Simulation summary

r2SCAN+rVV10 gives a freestanding Hf₀.₅Zr₀.₅O₂ membrane with (011) faces and 8 cation layers, derived from the polar oIII polymorph (Pca2_1) (polar axis c, Hf and Zr in alternate planes, with 1 HCl taken up on each face per 37 Å² cell) (remark: not checked against measurements; it may have no barrier to the lower form; only metastable) a mean cation–anion bond length in cation layer 1 (numbered from the positively polarized face) of 2.101 Å, a mean cation–anion bond length in cation layer 2 (numbered from the positively polarized face) of 2.153 Å, a mean cation–anion bond length in cation layer 3 (numbered from the positively polarized face) of 2.123 Å, a mean cation–anion bond length in cation layer 4 (numbered from the positively polarized face) of 2.125 Å, a mean cation–anion bond length in cation layer 5 (numbered from the positively polarized face) of 2.119 Å and a mean cation–anion bond length in cation layer 6 (numbered from the positively polarized face) of 2.127 Å.
r2SCAN ΔSCF on r2SCAN+rVV10 geometries predicts that a Cl atom (bonded to Si of the surface) of reacted SiCl2 (split into ClSi (on Ni and Si) and Cl (on Si)) on clean NiSi(010) (Pnma setting, b the shortest axis) (coverage 0.89 per nm²) (remark: its lab check passed, but had no case like this; the thin slab distorts; the surface is metastable, as it has a lower form; other products may be lower) has a Cl 2p3/2 binding energy (referenced to the Fermi level, calibrated to one measured line) of 198.60 eV.
PBE0-D3(BJ) predicts that gaseous Al(SMe)3 has a dipole moment μ of 0.01 D, a HOMO eigenvalue of -6.98 eV, a calculated E_gap (HOMO-LUMO) of 6.33 eV, a ZPE of 310.5 kJ/mol, a standard entropy S° at 298 K of 460 J/(mol K) and a strongest infrared absorption peak, harmonic wavenumber of 575 cm^-1.
scalar-relativistic CCSD(T) gives the Cr + Ni system (two neutral atoms in free space) (lowest electronic state found, head-on collision, by centre-of-mass energy) (remark: not checked against measurements) a r_min at 30 eV of 1.144 Å, a r_min at 100 eV of 0.915 Å, a r_min at 300 eV of 0.707 Å, a r_min at 1000 eV of 0.516 Å and a r_min at 3000 eV of 0.3597 Å.
PBEsol ΔSCF on r2SCAN+rVV10 geometries predicts that an F atom (bonded to C; one of 2 alike) of intact adsorbed CHF3 on amorphous HfO₂ with 6.7 OH groups/nm² (coverage 0.84 per nm²) (remark: not checked against measurements; one small patch, and a learned potential made the glass) has a F 1s binding energy shift relative to F bonded to C in gas-phase CHF₃ of -1.30 eV.
ωB97X-D3(BJ) predicts that the addition WOCl₄(g) + HI(g) → W(OH)Cl₄I(g) has an entropy change of the reaction at 298 K and 1 bar of -134.9 J/(mol K) and a ZPE correction to ΔH_rxn of 13.3 kJ/mol.
B2GP-PLYP-D3(BJ)//ωB97X-D3(BJ) gives gas-phase SnH₂(NH₂) fragmenting into SnH(NH₂) and atomic hydrogen (remark: not checked against measurements) a BDE at 0 K of 1.36 eV.
r2SCAN on HSE06 geometries predicts that a Nᵢ center in wurtzite AlN (space group P6₃mc, No. 186) (charge -2, spin 1/2, about Cs symmetry, nucleus: N with 4 Al at 1.75 to 1.97 Å, with the most spin) (remark: this charge is never the stable one) has a ¹⁴N quadrupole coupling constant e²qQ/h of 2.19 MHz and a spin density integrated over the atom's Voronoi cell of 0.424 electrons.
a collision-limit estimate on ωB97M(2)//PBE0-D3(BJ) predicts that the gas-phase reaction InCl3(NCMe) → InCl3 + MeCN (NCMe: acetonitrile) (remark: not checked against measurements) has an upper-bound log10 k(p→∞) at 200 °C, with k in s⁻¹ of 6.9, an upper-bound log10 k(p→∞) at 300 °C, with k in s⁻¹ of 8.6 and an upper-bound log10 k(p→∞) at 400 °C, with k in s⁻¹ of 9.9.
rev-vdW-DF2//r2SCAN+rVV10 predicts that the reaction O-H* + Hf(NO3)4 → O-Hf(NO3)3* + HNO3 on amorphous MoO₃ slab with a surface OH density of 4.1 per nm², modeling the native oxide on molybdenum (1.46 nm² cell) (remark: not checked against measurements; one patch of a glass that a learned potential made) has a final-state energy with products adsorbed, relative to reactants at infinite separation of -0.56 eV.
ωB97M-V with measured sublimation enthalpies and rev-vdW-DF2's formation energy of the solid predicts that the reaction Ti(N(CH3)2)2Cl2(g) + 3 SiH3N(CH3)2(g) → TiSi2(s) + 5 CH3NCH2(g) + SiCl2(g) + 7 H2(g) (remark: this method missed its lab check) has a Δ_rH(298 K) of 7.14 eV.
r2SCAN+rVV10 gives the reaction TiCl4 → TiCl3* + Cl* at a full inhibitor layer of acetylacetone (enol) (bound by Hacac → C5H7O2* + ½ H2; 2.5 per nm²), less one molecule per cell, on clean ruthenium (0001) surface (1.57 nm² cell) (remark: not checked against measurements; other bonds change too) a final-state energy with products adsorbed, relative to reactants at infinite separation of -2.24 eV.
r2SCAN-D4 on a saddle from the learned potential OrbMol-v2 predicts that the gas-phase conversion of RhH(CO)₄ to RhCl(CO)₄ via protonolysis by HCl with release of H₂ (remark: not checked against measurements; DFT didn't confirm this saddle) has a relative electronic energy ΔE of the singlet TS (separated reactants as zero) of 141.9 kJ/mol.
transition-state theory on optB88-vdW//r2SCAN+rVV10 predicts that the reaction Ru(tmm)(CO)3 → Ru(tmm)(CO)2* + CO* (Ru(tmm)(CO)3 = tricarbonyl(trimethylenemethane)ruthenium) at a full inhibitor layer of acetylacetone (enol) (bound by Hacac → C5H7O2* + ½ H2; 2.4 per nm²), less one molecule per cell, on clean platinum (111) surface (1.67 nm² cell, gas at 10 Pa) (remark: not checked against measurements; the product can fall back, so it assumes a further step that takes 1 s; with estimated vibrations) has a log10(r_net / s⁻¹) per site at 150 °C, competing reactions neglected of -2.5, a log10(r_net / s⁻¹) per site at 250 °C, competing reactions neglected of -1.7 and a log10(r_net / s⁻¹) per site at 350 °C, competing reactions neglected of -1.2.
scalar-relativistic LDA predicts that the Kr + Rh system (two neutral atoms in free space) (lowest electronic state found, spin-unrestricted) (remark: unlike r2SCAN's) has a 2M_S at R = 0.35 Å of 3, a 2M_S at R = 2.6 Å of 1, a 2M_S at R = 2.8 Å of 1 and a 2M_S at R = 3 Å of 1.
r2SCAN+rVV10 gives monoclinic (P21/c) ZrO2 with La on 6.25% of the cation sites, Ge on 3.12% of the cation sites and compensating vacancies on 1.56% of the O sites (stress-free, one quasi-random Zr29La2GeO63 cell) a mean La charge state from Bader partitioning, positive for electron loss of 2.15 e, a mean Zr charge state from Bader partitioning, positive for electron loss of 2.68 e, a mean Ge charge state from Bader partitioning, positive for electron loss of 2.46 e and a mean O charge state from Bader partitioning, positive for electron loss of -1.34 e.
LAK + Boltzmann transport predicts that I4/mmm Pt2Si(112) under a thin melt-quenched SiO2 layer (layer of 40 atoms per nm², mean of 2 samples, 137 Å² surface cell) (remark: the same calculation in r2SCAN missed its lab check on pure metals; a learned potential made the layer) has a 1 − p, with p the Fuchs specularity parameter (0 for specular reflection) of 0.891, a resistivity size-effect coefficient per surface, Δρ × t, thick-film limit, average over current directions of 26.71 μΩ cm nm, a Δρ·d per surface, thick-film limit, I ∥ [111̄] of 23.85 μΩ cm nm and a Δρ·d per surface, thick-film limit, I ∥ [11̄0] of 29.52 μΩ cm nm.
DFT-LDA gives polar orthorhombic (Pca21) Hf0.5Zr0.5O2 with Bi on 18.8% of the cation sites and compensating vacancies on 4.69% of the O sites (stress-free, one quasi-random Hf13Zr13Bi6O61 cell, uniform polarization reversal with oxygen crossing the cation planes, through Pbcm) (remark: not checked against measurements) a ferroelectric switching energy barrier of 124.5 meV per formula unit, a reaction energy of polarization switching, E_final − E_initial, without dopant rearrangement of 15.9 meV per formula unit and a spontaneous polarization P_s (half the switched charge along c) of 61.2 μC/cm².
binary-encounter-Bethe (BEB) theory on Hartree-Fock orbitals with an ωB97M-V threshold gives gaseous OsI2 (name: osmium diiodide) (remark: not checked against measurements; its ionization threshold is unsure; Hartree-Fock's electronic state may differ from DFT's) a maximum total EI cross section of 15.0 Å² and an electron energy at the ionization cross section maximum of 58 eV.
r2SCAN meta-GGA predicts that cubic PtAl₂ (space group Fm3̄m, No. 225) (fluorite-type structure, in tension along [100], other stresses relaxed) (remark: past the first instability in r2SCAN) has a strain perpendicular to both the pulling direction and [010] at 55% axial extension of -12.4 %, a strain perpendicular to both the pulling direction and [010] at 57.5% axial extension of -12.6 %, a strain perpendicular to both the pulling direction and [010] at 60% axial extension of -12.9 % and a strain perpendicular to both the pulling direction and [010] at 62.5% axial extension of -13.1 %.
r2SCAN ΔSCF on r2SCAN+rVV10 geometries gives a surface Al atom (bonded to 6 Ni and 4 Al, and to Cl of the adsorbate; 0.1 Å above the adsorbate-free surface's top heavy atom; one of 2 alike) beside intact adsorbed BCl3 on clean NiAl(110) slab (coverage 1.08 per nm²) (remark: its lab check passed, but had no case like this) a ΔBE(Al 2p3/2) vs. the substrate peak of 0.48 eV, an Al 2p3/2 BE shift from the substrate line (initial-state part only) of 0.60 eV and a core-hole screening contribution to the Al 2p3/2 BE shift relative to the substrate signal of -0.12 eV.
LDA on r2SCAN+rVV10 geometries predicts that an isolated slab with 5 metal-atom layers built from bulk P21/c ZrO₂ in the (1̄11) orientation (with 1 × (O replaced by 2 Cl) on each face per 44 Å² cell) (remark: not checked against measurements) has a surface energy per unit area (mean of both faces, relative to the crystal and free HCl and H2O at 0 K) of 0.47 J m-2, a relative energy ΔE with the bulk m-phase (P21/c) and isolated HCl and H₂O at 0 K as reference states of 130.0 meV per cation, a formation energy of the Cl-substituted slab from the clean slab and HCl with loss of H₂O, per O replaced by 2 Cl (negative if favourable) of -2.284 eV and a magnitude of the vacuum potential step across the slab of 0.00 eV.
transition-state theory on rev-vdW-DF2//r2SCAN+rVV10 gives the reaction Ru(PhEt)(Et-chd·H)* + H2 → RuH(PhEt)* + Et-chd·H2 on a-SiO₂ with 4.1 OH groups per nm² after chemisorption of Ru(PhEt)(Et-chd) at a surface O-H site to form O-Ru(PhEt)(Et-chd·H)* (1.45 nm² cell, gas at 10 Pa) (remark: not checked against measurements; a higher saddle may lie on the way; a lower path may exist; one patch of a glass that a learned potential made; the precursor's own reaction is doubtful; the slab has a lower form) an E_a(from adsorbed state, 250 °C) in the Arrhenius rate law of 0.84 eV, a log10[k(250 °C)/s⁻¹] for the adsorbed precursor state reacting of 3.5, a common logarithm of the rate coefficient for the reverse process (per second) at 250 °C of 3.5 and a log10 of the reactive sticking probability at 250 °C of -9.7.
rev-vdW-DF2 predicts that the reaction 2 CoCp2(g) + 5 Al(CH3)3(g) + 35/2 H2(g) → Co2Al5(s) + 10 C2H4(g) + 15 CH4(g) (remark: this method missed its lab check, putting depositions too far uphill) has a reaction energy without zero-point or thermal corrections of -14.51 eV, a ΔG at 200 °C with each gas at 1 bar of -11.90 eV, a ΔG at 300 °C with each gas at 1 bar of -11.92 eV and a ΔG at 400 °C with each gas at 1 bar of -11.85 eV.